DFT results

| Compound | System | Theory | Local magnetic moment in the atomic spheres of the Sn at 10.17 fs [μB] | Local magnetic moment in the atomic spheres of the Sn at 21.6 fs [μB] | Local magnetic moment in the atomic spheres of the Sn at 33.82 fs [μB] | Local magnetic moment in the atomic spheres of the Sn at 44.66 fs [μB] | Local magnetic moment in the atomic spheres of the Sn at 58.66 fs [μB] | Local magnetic moment in the atomic spheres of the Sn at 71.81 fs [μB] |
|---|---|---|---|---|---|---|---|---|
| bare rutile SnO$_2$(110) | recoil ejection of Sn from the surface, 16.08 eV Sn recoil perpendicular to and away from the surface, site 1.59 Å below the outermost atom, 5 Sn–O surface bonds, cell area 1.29 nm², 0 K, one run | r2SCAN molecular dynamics | 0.00 | 0.22 | 0.20 | 0.01 | 0.02 | 0.03 |